LDA gives ZrMo (P4/nmm) a near-Fermi-level density of states (DOS, window half-width ≈ 0.2 eV) of 1.013 states/eV per atom. PBEsol+DMFT predicts that PtTiGa (P63/mmc) has a maximum dynamically screened moment of a d shell in the paramagnetic state of 0.329 μB, a largest instantaneous d-shell magnetic moment of 1.678 μB and a mass enhancement factor of 1.239. LAK predicts that BaIn2 (Fd-3m) has a near-Fermi-level density of states (DOS, window half-width ≈ 0.2 eV) of 0.597 states/eV per atom. PET-MAD-S 1.6 (machine-learned potential) gives HgZn3TeSe3 (Pm) (remark: without LO-TO splitting) a highest Γ-point phonon frequency of 215 cm-1. PBEsol predicts that Na2BF5 (I41/amd) has a compression modulus of 30 GPa. HSE06 predicts that Cs2ZrBr5I (I4mm) ((100) biaxial strain, ε = -1.6%) has a calculated energy band gap of 3.30 eV. PET-MAD-S 1.6 (machine-learned potential) gives ScAlN2 (Pmc21) ([010] axis strained uniaxially by -0.75%) (remark: doubtful: it relaxed to a cell whose proportions differ from the given one's by over 8%) an atomic volume of 12.2 Å³ per atom. HSE06 gives PdGaAl (F-43m) an atomic volume of 17.2 Å³ per atom. MS-PBEl gives Zn4SSe3 (P3m1) (remark: doubtful: it includes the strain energy of another functional's geometry) a ΔEf of -0.66 eV/atom. r2SCAN gives CuCNSe (P63mc) (remark: without LO-TO splitting) a highest Γ-point phonon frequency of 2194 cm-1. PBEsol predicts that Cu2CdSiTe3Se (Cm) (remark: doubtful: the gap is so narrow that the bands may be inverted) has a harmonic mean of the directional hole effective masses of 0.128 m_e. r2SCAN predicts that Mg2CdTe3 (Cmc21) has a calculated energy band gap of 2.47 eV.